crystal, symmetry, method, formation energy [eV atom⁻¹]
Mo₂Ni, No. 225, PET-OMat-S (machine-learned potential), 0.68